Calculated properties

RbNbS3 in #36 | r2SCAN0 | calculated direct gap Eg,dir: 1.487 eV
ZrTiTe4 in #10, -1.2% biaxial strain in the (100) plane | rVV10 | lowest optical phonon frequency at Γ (imaginary shown as negative): 66.00 1/cm
MoAl7 in #10 | r²SCAN (remark: doubtful) | λe-ph: 1.188
ZrMoS4 in Cm | r2SCAN+D3(BJ) | a-axis lattice constant: 12.20 Å | unit cell dimension b: 3.337 Å | c-axis lattice parameter: 5.908 Å | crystal density: 4.424 g/cm^3 | mean distance to the closest neighbouring atom: 2.447 Å | conventional-cell β: 100.1 deg